Calculated properties

DFT-r2SCAN gives Br$_{6}$Cs$_{2}$SbTl (No. 225) a m*$_{DOS}$,e of 1.032 mₑ, a lightest principal electron mass of 0.309 mₑ, a maximum directional electron effective mass of 0.309 mₑ, an energy separation to the next conduction band at the CBM of 0.00 eV, a hole DOS mass of 0.16 mₑ and a smallest principal effective mass of holes of 0.17 mₑ.
DFT-r2SCAN gives TlPb2Ta3O10 (P4/mmm) a m*$_{DOS}$,e of 0.89 mₑ, a lightest principal electron mass of 0.30 mₑ, an energy separation to the next conduction band at the CBM of 0.22 eV, a hole DOS mass of 1.26 mₑ, a smallest principal effective mass of holes of 0.51 mₑ and a m$_{h}$* along the heaviest direction of 3.52 mₑ.
r2SCAN+rVV10 gives CaI$_{4}$PbSb$_{2}$ (No. 156) a m*$_{DOS}$,e of 0.30 mₑ, a lightest principal electron mass of 0.12 mₑ, a maximum directional electron effective mass of 7.39 mₑ, an energy separation to the next conduction band at the CBM of 0.76 eV, a hole DOS mass of 1.33 mₑ and a smallest principal effective mass of holes of 1.22 mₑ.
DFT-r2SCAN predicts that AgI (No. 216) has a m*$_{DOS}$,e of 0.21 mₑ, a lightest principal electron mass of 0.22 mₑ, a maximum directional electron effective mass of 0.22 mₑ, an energy separation to the next conduction band at the CBM of 4.54 eV, a hole DOS mass of 2.22 mₑ and a smallest principal effective mass of holes of 0.86 mₑ. Measurements on AgI (phase not stated) find an electron mass of 0.53 m_e (weighted average over directions).
DFT-r2SCAN gives Sr2CoSeO6 (Fm-3m) a m*$_{DOS}$,e of 0.33 mₑ, a lightest principal electron mass of 0.34 mₑ, a maximum directional electron effective mass of 0.34 mₑ, an energy separation to the next conduction band at the CBM of 0.96 eV, a hole DOS mass of 12.53 mₑ and a smallest principal effective mass of holes of 5.92 mₑ.
r2SCAN+rVV10 gives rhombohedral BiI$_{3}$ a m*$_{DOS}$,e of 1.72 mₑ, a lightest principal electron mass of 0.62 mₑ, a maximum directional electron effective mass of 2.60 mₑ, an energy separation to the next conduction band at the CBM of 0.29 eV, a hole DOS mass of 6.45 mₑ and a smallest principal effective mass of holes of 1.84 mₑ.
DFT-r2SCAN gives AlCaO$_{4}$Y (No. 63) a m*$_{DOS}$,e of 0.56 mₑ, a lightest principal electron mass of 0.52 mₑ, a maximum directional electron effective mass of 0.67 mₑ, an energy separation to the next conduction band at the CBM of 1.79 eV, a hole DOS mass of 3.20 mₑ and a smallest principal effective mass of holes of 0.81 mₑ.
DFT-r2SCAN predicts that BaCuInSe3 (Cmcm, no. 63) has a m*$_{DOS}$,e of 0.14 mₑ, a lightest principal electron mass of 0.13 mₑ, a maximum directional electron effective mass of 0.20 mₑ, an energy separation to the next conduction band at the CBM of 1.53 eV, a hole DOS mass of 2.78 mₑ and a smallest principal effective mass of holes of 0.70 mₑ.